Computed values

Compound & System & Functional & Remark & Electric quadrupole coupling constant C_Q of the O-17 nucleus [MHz] \\
\hline
glassy InGaZnO$_4$ & O atom (bonded to 1 In, 1 Ga and 1 Zn; 1.66 Å from the defect) at interstitial H (charge +1; as a hydroxyl; nearest metals In at 2.4 Å, In at 2.7 Å, Zn at 2.8 Å, Ga at 2.8 Å and In at 2.9 Å) & LAK on r2SCAN geometries & such values missed their lab check; a learned potential made the glass & -2.94 \\